* SrCaMo₂O₈ (I4̄): PBEsol hole conductivity effective mass (directional harmonic mean) 2.381 m0
* SnSb₂Se₂Te₂ (R3m), freestanding sheet, 1L: rVV10 hole conductivity effective mass (directional harmonic mean) 0.333 m0
* hexagonal molybdenum ditelluride, freestanding sheet, 3-layer stack: rev-vdW-DF2 (remark: doubtful) hole conductivity effective mass (directional harmonic mean) 1.685 m0
* Cs₂TiCl₃Br₃ (R3m): PBEsol hole conductivity effective mass (directional harmonic mean) 1.046 m0, Hill shear modulus 6.05 GPa, Young's modulus E in the Hill approximation 15.38 GPa, single-crystal elastic constant C11 20.25 GPa, single-crystal elastic constant C12 7.24 GPa
* magnesium germanium nitride (P3m1): MS2 (remark: doubtful) hole conductivity effective mass (directional harmonic mean) 0.412 m0
* Ge2CO2 (I-4m2), sheet, 2 layers: LDA (remark: doubtful) hole conductivity effective mass (directional harmonic mean) 0.561 m0
* BiSbAsPO₁₀ (P1): PBEsol (remark: doubtful) hole conductivity effective mass (directional harmonic mean) 2.681 m0
* HfSiC2 (P3m1): PBEsol hole conductivity effective mass (directional harmonic mean) 0.921 m0, Hill shear modulus 62.65 GPa, Young's modulus E in the Hill approximation 167.7 GPa, single-crystal elastic constant C11 288.8 GPa, single-crystal elastic constant C12 102.6 GPa
* TiSiC₂ (P3m1): PBEsol hole conductivity effective mass (directional harmonic mean) 0.324 m0, Hill shear modulus 77.81 GPa, Young's modulus E in the Hill approximation 204.0 GPa, single-crystal elastic constant C11 348.2 GPa, single-crystal elastic constant C12 133.2 GPa
* SiCO₄ (C222₁): PBE+D3(BJ) hole conductivity effective mass (directional harmonic mean) 1.906 m0
* HfSi₂GeO₈ (P1̄): PBE hole conductivity effective mass (directional harmonic mean) 1.600 m0
* In2AlPAs2 (Cm): rSCAN hole conductivity effective mass (directional harmonic mean) 0.147 m0